Computed values

Within rev-vdW-DF2, a (001)-cut slab of Co3PtNi2 (about 10 Å thick) is found to have a work function of 4.98 eV.
Within HSE, a sulfur substitutional on chlorine (S(Cl)) in tetragonal Sr2CuO2Cl2 (strontium copper oxychloride) (I4/mmm) (1 in 10) is found to have a substitution energy of 2.58 eV.